Sn₂Ge₂SeS₇, 2D form
functional: GGA-PBEsol
remark: doubtful
CBM depth below vacuum: 5.6 eV

Ag2CoSn in P4/nmm, (100) surface, 6.1 Å film
functional: PET-OMat-S (machine-learned potential)
γ_surf: 0.9 J m⁻²